Mn2SnF6 [P-31m, no. 162] by DFT (PBEsol) => bulk modulus 67 GPa
Au2Ag8InSn [P-1, no. 2] by PET-MAD-S 1.6 (machine-learned potential) => bulk modulus 83 GPa
SrCaAuAg [F-43m, no. 216] by r2SCAN meta-GGA => bulk modulus 42 GPa
Ta2Nb9 [C2/m, no. 12] by PET-OMat-S (machine-learned potential) => bulk modulus 171 GPa
La4YSe5 [I4/m, no. 87] by DFT (PBEsol) => bulk modulus 79 GPa
AuGaTe2 [Ibam] by PET-OMAD-S+D3(BJ) (machine-learned potential) (remark: doubtful: it relaxed to a cell whose proportions differ from the given one's by over 8%) => bulk modulus 39 GPa
SrCa5S6 [C2/m, no. 12] by PET-MAD-S 1.6+D3(BJ) (machine-learned potential) => bulk modulus 60 GPa
La3CePt16In4 [P-43m, no. 215] by MACE-MPA-0 (machine-learned potential) => bulk modulus 148 GPa
CrRu5Si4 [P4/mmm] by DFT (PBEsol) (remark: not the ground state) => bulk modulus 244 GPa
La2ScInO6 [P2_1/c, no. 14] by DFT (PBEsol) => bulk modulus 160 GPa
Cs6TeSO8F2 [F-43m, no. 216] by SevenNet-l3i5 (machine-learned potential) => bulk modulus 24 GPa
LaLu3O6 [Cm, no. 8] by DFT (PBEsol) => bulk modulus 139 GPa
YTeBr [Pmmn, no. 59] by rVV10 => bulk modulus 25 GPa
La8PdSn2 [C2/m, no. 12] by r2SCAN meta-GGA (remark: doubtful: it relaxed to a cell whose proportions differ from the given one's by over 8%) => bulk modulus 38 GPa
LaPdAuIn [R3m, no. 160] by DFT (PBEsol) => bulk modulus 81 GPa
Cd2HgZn3S6 [Pm, no. 6] by DFT (PBEsol) => bulk modulus 68 GPa
Sc6Sn2O [Fm-3m, no. 225] by MACE-MPA-0 (machine-learned potential) => bulk modulus 82 GPa
Cd6Zn4Se2Te5S3 [Pm] by Stillinger-Weber (force field) => bulk modulus 59 GPa
Hf2VN2 [C2/m, no. 12] by DFT (PBEsol) => bulk modulus 231 GPa
BaPdGa [P6_3/mmc, no. 194] by DFT (PBEsol) => bulk modulus 52 GPa
MnFe2Ni [P4mm] by MEAM (force field) => bulk modulus 165 GPa
Ga2Si2O7 [C2/m, no. 12] by DFT (PBEsol) => bulk modulus 184 GPa
Rb2PdH4 [I4/mmm, no. 139] by DFT (PBEsol) => bulk modulus 14 GPa
La7Bi3N2 [Cmmm] by DFT (PBEsol) => bulk modulus 63 GPa
Ru2NiAl2 [I4mm] by PET-OMat-S (machine-learned potential) => bulk modulus 192 GPa
Hf2MoZn2 [Cmmm, no. 65] by PET-MAD-S 1.6 (machine-learned potential) => bulk modulus 120 GPa
Pd4Cu5 [Immm, no. 71] by MEAM (force field) => bulk modulus 167 GPa
BaZnAl2 [R-3m] by DFT (PBEsol) => bulk modulus 43 GPa
Fe6CoPt [P4/mmm, no. 123] by PET-OMat-S (machine-learned potential) => bulk modulus 166 GPa
Au2Cu8Si [C2/m] by DFT (PBEsol) => bulk modulus 169 GPa
Al4AsSb3 [I-42m, no. 121] by DFT (PBEsol) => bulk modulus 58 GPa
TiVN2 [P4/mmm, no. 123] by r2SCAN meta-GGA => bulk modulus 314 GPa